{"compound": "ScGa2B3N6", "space_group": "P3m1, no. 156", "method": "PET-OMat-S (machine-learned potential)", "volume per atom [Å³/atom]": 9.2}